Computed values

Within HSE06, In substituting for Hf near the a-HfO2/a-InGa3Zn2O8 interface (5.7 Å into the amorphous HfO2 from interface 2, at a site bonded to 7 O) (remark: one site in one model; shallow levels aren't counted; includes a wider rearrangement of the stack) is found to have a lowest-formation-energy charge state with the Fermi level at the valence band edge of amorphous InGa3Zn2O8 of 1 e and an equilibrium charge state at E_F = E_C in a-InGa3Zn2O8 of -1 e.

V_O + N near the interface of a-Al2O3 on a-InGa3Zn2O8 (4.9 Å into the amorphous InGa3Zn2O8 from interface 1) was studied in HISS (remark: one site in one model; shallow levels aren't counted; the defect moves or rebonds away from this site; a nearby site is lower; a lower state of another sort isn't counted; includes a wider rearrangement of the stack; a more oxidized form may be more stable; its depth differs with its charge), where its lowest-formation-energy charge state with the Fermi level at the valence band edge of amorphous InGa3Zn2O8 equals 5 e.